Calculated properties

With r2SCAN+rVV10, we obtain for the band of the symmetric N-C stretch of CH3 bonded to N (3 modes per cell) at the reacting site after the step O-H* + Hf(NMe2)4 → O-Hf(NMe2)3* + HNMe2 on OH/H-terminated Ge(100)-(2×1) (one of each per dimer, all OH on the same side of the dimer row) (cell area 1.3 nm²) (remark: the product may have lower forms) a harmonic wavenumber of the band's lowest mode of 948 cm-1 and a harmonic wavenumber of the band's highest mode of 983 cm-1.
With LDA, we obtain for polar Pca2₁ HfO2 with cation-site fractions of 3.12% Si and 3.12% Ti (stress-free, one SQS (Hf30SiTiO64), homogeneous switching, polar layers become spacers and spacers become polar) (remark: not checked against measurements) a switching barrier of 89.9 meV per formula unit, an energy of the reversed state relative to the start, with the dopants left in place of -1.2 meV per formula unit and a spontaneous polarization (half the charge switched along c) of 52.1 μC/cm².
With r²SCAN, we obtain for an O atom (bonded to 4 In and 1 Zn; 3.16 Å from the defect) at an O vacancy holding two H (charge +2; as one H on metal and a hydroxyl; the missing O was bonded to 2 In and 2 Zn; nearest metals In at 1.9 Å, Zn at 2.1 Å, Zn at 2.2 Å, In at 2.6 Å and Zn at 3.7 Å) in amorphous In-Ga-Zn oxide (In:Ga:Zn = 5:1:3) (remark: not checked against measurements; a learned potential made the glass; without the cell's charged background, about 0.2 eV higher per unit of positive charge; with the core hole its sign may differ) an initial-state O 1s binding-energy shift (relative to its element's mean in the defect-free film) of 0.49 eV and an initial-state O 1s binding-energy shift (relative to the same atom without the defect) of 0.13 eV.
Calculations on the Cl-decorated V_N near the interface between SiO2 and GaN(1-100) (located in GaN, interface 1 at a distance of 0.5 Å) with HSE06 (remark: one site in one model) yield a net spin moment (charge state +2) of 0.00 μB, a length of the Cl atom's shortest bond, to Ga (charge state +2) of 2.269 Å and an intrinsic atomic orbital (IAO) charge of the Cl atom (charge state +2) of 0.04 e.
Calculations on gaseous SiMeBr (name: bromo(methyl)silicon) with binary-encounter-Bethe (BEB) theory on G0W0 levels//ωB97X-D3(BJ) (remark: not checked against measurements) yield a total electron-impact ionization cross section at 10 eV of 0.233 Å², a total electron-impact ionization cross section at 12 eV of 0.970 Å², a total electron-impact ionization cross section at 15 eV of 2.69 Å², a total electron-impact ionization cross section at 20 eV of 5.59 Å², a total electron-impact ionization cross section at 30 eV of 9.08 Å² and a total electron-impact ionization cross section at 50 eV of 11.3 Å².
With ωB97M-V/SMD//B3LYP-D4, we obtain for the reaction Si(OH)3-OHf(OH)3 + H2O assisted by H3PO4 (aqueous Si–O cleavage, Hf silicate cluster model) (microsolvated by 3 extra waters, 1 mol/L etchant, associative route) (remark: this method missed its lab check; includes the metal's uptake of water; the metal may hold too few waters; forms with a further bridge, which can be much lower, were left out) an electronic energy of the first transition state relative to the separated reactants (Si-O forms and 2 H transfers) of -84.3 kJ/mol, an electronic energy of the intermediate relative to the separated reactants (adduct) of -106.2 kJ/mol and an electronic energy of the second transition state relative to the separated reactants (Si-O breaks) of -94.1 kJ/mol.
Calculations on Li migration by the vacancy mechanism in CaF2 (Fm-3m) (path: the lowest for long-range travel, on Ca's site, paired with a vacancy of Ca, charge -3) with r²SCAN (remark: the pair may not be bound; a rival form or path lies close; not checked against measurements) yield a migration barrier at a hydrostatic volume change of -1.5% of 1.802 eV, a migration barrier at a hydrostatic volume change of +1.5% of 1.675 eV, a migration barrier at +2% biaxial strain in the (001) plane in the most favourable orientation of 1.447 eV, a migration barrier at -1% strain under uniaxial stress along [110] in the most favourable orientation of 1.679 eV and a migration barrier at +1% strain under uniaxial stress along [110] in the most favourable orientation of 1.679 eV.
Calculations on an O vacancy plus H close to the interface between orthorhombic-phase Hf0.5Zr0.5O2(100) and amorphous SiO2 (d = 1.8 Å from interface 2, in the o-Hf0.5Zr0.5O2 region) with TASK (remark: one site in one model; shallow levels aren't counted; the passivant doesn't stay bonded at the defect; its depth differs with its charge) yield a stable charge with the Fermi level at the VBM of orthorhombic Hf0.5Zr0.5O2 of 3 e and a stable charge with the Fermi level at the CBM of orthorhombic Hf0.5Zr0.5O2 of -1 e.
Calculations on the gas-phase dissociation YEt2(OH)⁺ (rearranged) → YEt(OH) + C2H5⁺ with ωB97M-V//ωB97X-D3(BJ) (remark: not checked against measurements) yield a dissociation energy at 0 K of 3.71 eV.
Calculations on Ge on Al's site in alpha-Al2O3 (R-3c) (net spin 0 μB at charge +1 and 1 μB at charge 0) with DD-r2SCAN (remark: one charge is never the lowest (negative U); such values missed their lab check) yield a relaxation energy (charge +1, from the geometry of charge 0) of 2.26 eV, a Huang Rhys factor (charge +1, from the geometry of charge 0) of 31, an effective phonon energy (charge +1, along the +1/0 configuration coordinate) of 69 meV, a relaxation energy (charge 0, from the geometry of charge +1) of 2.24 eV, a Huang Rhys factor (charge 0, from the geometry of charge +1) of 32 and an effective phonon energy (charge 0, along the +1/0 configuration coordinate) of 64 meV.
Calculations on a surface Ir atom (bonded to 9 Ir, and to O of the adsorbate; 0.1 Å above the adsorbate-free surface's top heavy atom) beside intact adsorbed SiMe3(OH) on adsorbate-free Ir (111) facet (surface coverage 0.98 nm⁻²) with PBEsol ΔSCF on r2SCAN+rVV10 geometries (remark: its lab check passed, but had no case like this) yield a core-level Ir 4f7/2 binding energy (from the Fermi level, calibrated to one measured line) of 60.65 eV and a core-level Ir 4f7/2 binding-energy shift (relative to the substrate's own line) of -0.16 eV.
With RPBE, we obtain for Ge diffusion along the coincidence interface of Rh(111) with Al-terminated α-Al2O3(0001) (matched at 3:1 surface cells, rotated by 30°, Al2O3 strained by -2.2% and -2.2%) (remark: the same calculation in r2SCAN missed its lab check; an idealized interface; the cell's two interfaces act on each other across the thin layer) a migration barrier of the pair of substitutional Ge and a vacancy on Rh sites (along [-101]) of 1.17 eV and a migration barrier of the pair of substitutional Ge and a vacancy on Rh sites (along [1-21]) of 1.17 eV.
Calculations on an O atom (bonded to 3 In; 3.88 Å from the defect) at interstitial H (charge -1; as a hydroxyl; nearest metals In at 2.6 Å, In at 2.6 Å, In at 2.7 Å, In at 2.8 Å and In at 3.1 Å) in In-Ga-Zn oxide (amorphous, 10:1:1 metal atomic ratio) with r²SCAN (remark: not checked against measurements; a learned potential made the glass; it may ionize in a larger cell; metals trap two of the electrons, and in HSE06 such forms are almost never as stable as charge +1; without the cell's charged background, about 0.2 eV higher per unit of positive charge; with the core hole its sign may differ) yield an initial-state O 1s binding-energy shift (relative to its element's mean in the defect-free film) of 0.09 eV and an initial-state O 1s binding-energy shift (relative to the same atom without the defect) of 0.04 eV.
Calculations on a free-standing 1.91 nm thick (110) film of OsAl (Pm-3m) (9 atomic layers) with r²SCAN (remark: this method missed its lab check on elements' work functions) yield a work function of 4.89 eV.
Calculations on a Ga atom (bonded to 4 O at 1.81 to 1.87 Å) (the highest in coupling of 3 such) in amorphous ternary oxide containing gallium and zinc in a mole ratio of 2 to 1 (non-defective cell, melt-quench realization 3) with LAK on r2SCAN geometries (remark: such values missed their lab check; a learned potential made the glass) yield a quadrupole coupling C_Q of ⁷¹Ga of 21.0 MHz.
With HSE06 on r2SCAN+rVV10 geometries, we obtain for polar orthorhombic Hf0.75Zr0.25O2 with Ge substituting for 6.25% of the cations (zero pressure, single Hf23Zr7Ge2O64 SQS realization, lowest switching path found with all atoms free to move independently, 32 f.u.) (remark: not checked against measurements) a switching barrier of 24.6 meV per formula unit.